DFT results

Within transition-state theory with Eckart tunneling on PBE0-D3(BJ)//ωB97X-D3(BJ), the gas-phase addition Mo((CH3)3CN)2Cl2 + BCl3 → Mo(BCl2NC(CH3)3)((CH3)3CN)Cl3 (remark: not checked against measurements; may be far slower at low pressure) is found to have a log₁₀[k∞(100 °C)/(cm³ molec⁻¹ s⁻¹)] of -18.5, a log₁₀[k∞(200 °C)/(cm³ molec⁻¹ s⁻¹)] of -18.0, a log₁₀[k∞(300 °C)/(cm³ molec⁻¹ s⁻¹)] of -17.7 and a log₁₀[k∞(400 °C)/(cm³ molec⁻¹ s⁻¹)] of -17.4.
Within transition-state theory with Eckart tunneling on r²SCAN-D4//ωB97X-D3(BJ), the gas-phase protolysis AlFI2 + HI → AlI3 + HF (remark: the same calculation in ωB97M-V missed its lab check on rates) is found to have a log₁₀[k∞(100 °C)/(cm³ molec⁻¹ s⁻¹)] of -15.5, a log₁₀[k∞(200 °C)/(cm³ molec⁻¹ s⁻¹)] of -14.4, a log₁₀[k∞(300 °C)/(cm³ molec⁻¹ s⁻¹)] of -13.8 and a log₁₀[k∞(400 °C)/(cm³ molec⁻¹ s⁻¹)] of -13.5.
the gas-phase protonolysis CpNi(NO) + CH3OH → Ni(CH3O)(NO) + CpH was studied in transition-state theory with Eckart tunneling on r²SCAN-D4//ωB97X-D3(BJ) (remark: the same calculation in ωB97M-V missed its lab check on rates; spin-contaminated), where its log₁₀[k∞(100 °C)/(cm³ molec⁻¹ s⁻¹)] equals -27.4, its log₁₀[k∞(200 °C)/(cm³ molec⁻¹ s⁻¹)] equals -24.3, its log₁₀[k∞(300 °C)/(cm³ molec⁻¹ s⁻¹)] equals -22.3 and its log₁₀[k∞(400 °C)/(cm³ molec⁻¹ s⁻¹)] equals -20.9.
the ligand-exchange pathway from HfCl4 + GeH4 to HfHCl3 + GeH3Cl in the gas phase was studied in transition-state theory with Eckart tunneling on PW6B95-D3(BJ)//ωB97X-D3(BJ) (remark: not checked against measurements), where its log₁₀[k∞(100 °C)/(cm³ molec⁻¹ s⁻¹)] equals -32.3, its log₁₀[k∞(200 °C)/(cm³ molec⁻¹ s⁻¹)] equals -28.2, its log₁₀[k∞(300 °C)/(cm³ molec⁻¹ s⁻¹)] equals -25.5 and its log₁₀[k∞(400 °C)/(cm³ molec⁻¹ s⁻¹)] equals -23.6.
the gas-phase protolysis Rh(CH3O)2Cl + CH3OH → Rh(CH3O)3 + HCl was studied in transition-state theory with Eckart tunneling on ωB97M-V//ωB97X-D3(BJ) (remark: this method missed its lab check on rates), where its log₁₀[k∞(100 °C)/(cm³ molec⁻¹ s⁻¹)] equals -21.3, its log₁₀[k∞(200 °C)/(cm³ molec⁻¹ s⁻¹)] equals -19.8, its log₁₀[k∞(300 °C)/(cm³ molec⁻¹ s⁻¹)] equals -18.8 and its log₁₀[k∞(400 °C)/(cm³ molec⁻¹ s⁻¹)] equals -18.1.
the oxidative addition of HCl to Rh(hfac)(CO)2 in the gas phase, giving RhH(hfac)Cl(CO)2 (hfac: hexafluoroacetylacetonate) was studied in transition-state theory with Eckart tunneling on r²SCAN-D4//ωB97X-D3(BJ) (remark: the same calculation in ωB97M-V missed its lab check on rates; may be far slower at low pressure), where its log₁₀[k∞(100 °C)/(cm³ molec⁻¹ s⁻¹)] equals -22.5, its log₁₀[k∞(200 °C)/(cm³ molec⁻¹ s⁻¹)] equals -20.5, its log₁₀[k∞(300 °C)/(cm³ molec⁻¹ s⁻¹)] equals -19.2 and its log₁₀[k∞(400 °C)/(cm³ molec⁻¹ s⁻¹)] equals -18.2.
the reaction of MoO2BrI with HI to form MoO2I2 and HBr in the gas phase was studied in transition-state theory with Eckart tunneling on r²SCAN-D4//ωB97X-D3(BJ) (remark: the same calculation in ωB97M-V missed its lab check on rates), where its log₁₀[k∞(100 °C)/(cm³ molec⁻¹ s⁻¹)] equals -20.5, its log₁₀[k∞(200 °C)/(cm³ molec⁻¹ s⁻¹)] equals -19.0, its log₁₀[k∞(300 °C)/(cm³ molec⁻¹ s⁻¹)] equals -18.0 and its log₁₀[k∞(400 °C)/(cm³ molec⁻¹ s⁻¹)] equals -17.3.
the gas-phase ligand exchange Cu(P(CH3)3)(acac) + BH3 → CuH(P(CH3)3) + BH2OC(CH3)(CHC(CH3)(O)) (acac: acetylacetonate) was studied in transition-state theory with Eckart tunneling on PW6B95-D3(BJ)//ωB97X-D3(BJ) (remark: not checked against measurements), where its log₁₀[k∞(100 °C)/(cm³ molec⁻¹ s⁻¹)] equals -15.9, its log₁₀[k∞(200 °C)/(cm³ molec⁻¹ s⁻¹)] equals -15.5, its log₁₀[k∞(300 °C)/(cm³ molec⁻¹ s⁻¹)] equals -15.2 and its log₁₀[k∞(400 °C)/(cm³ molec⁻¹ s⁻¹)] equals -15.0.
Within transition-state theory with Eckart tunneling on r²SCAN-D4//ωB97X-D3(BJ), the gas-phase protolysis Mo(N(CH3)2)4 + (CH3)2NNH2 → Mo(CH3N(CH3)NH)(N(CH3)2)3 + HN(CH3)2 (remark: the same calculation in ωB97M-V missed its lab check on rates; part of the path wasn't followed, so the barrier may be higher) is found to have a log₁₀[k∞(100 °C)/(cm³ molec⁻¹ s⁻¹)] of -24.1, a log₁₀[k∞(200 °C)/(cm³ molec⁻¹ s⁻¹)] of -22.4, a log₁₀[k∞(300 °C)/(cm³ molec⁻¹ s⁻¹)] of -21.2 and a log₁₀[k∞(400 °C)/(cm³ molec⁻¹ s⁻¹)] of -20.4.
the gas-phase ligand exchange Ir(Me-amd)(CO)2 + SiH3N(CH3)2 → Ir(N(CH3)2)(CO)2 + SiH3N(C(CH3)(NCH3))(CH3) (Me-amd: N,N'-dimethylacetamidinate) was studied in transition-state theory with Eckart tunneling on r²SCAN-D4//ωB97X-D3(BJ) (remark: not checked against measurements; a far lower saddle may exist), where its log₁₀[k∞(100 °C)/(cm³ molec⁻¹ s⁻¹)] equals -27.1, its log₁₀[k∞(200 °C)/(cm³ molec⁻¹ s⁻¹)] equals -25.0, its log₁₀[k∞(300 °C)/(cm³ molec⁻¹ s⁻¹)] equals -23.5 and its log₁₀[k∞(400 °C)/(cm³ molec⁻¹ s⁻¹)] equals -22.5.
the protolysis RuOF4 + CH3CH(CH3)OH → RuO(CH3CH(CH3)O)F3 + HF (gas phase) was studied in transition-state theory with Eckart tunneling on r²SCAN-D4//ωB97X-D3(BJ) (remark: the same calculation in ωB97M-V missed its lab check on rates; overstated, as the saddle lies below the reactants), where its log₁₀[k∞(100 °C)/(cm³ molec⁻¹ s⁻¹)] equals -11.1, its log₁₀[k∞(200 °C)/(cm³ molec⁻¹ s⁻¹)] equals -12.0, its log₁₀[k∞(300 °C)/(cm³ molec⁻¹ s⁻¹)] equals -12.5 and its log₁₀[k∞(400 °C)/(cm³ molec⁻¹ s⁻¹)] equals -12.9.
Within transition-state theory with Eckart tunneling on PW6B95-D3(BJ)//ωB97X-D3(BJ), the gas-phase abstraction VCl4 + CH3 → VCl3 + CH3Cl (remark: not checked against measurements) is found to have a log₁₀[k∞(100 °C)/(cm³ molec⁻¹ s⁻¹)] of -11.7, a log₁₀[k∞(200 °C)/(cm³ molec⁻¹ s⁻¹)] of -11.7, a log₁₀[k∞(300 °C)/(cm³ molec⁻¹ s⁻¹)] of -11.7 and a log₁₀[k∞(400 °C)/(cm³ molec⁻¹ s⁻¹)] of -11.7.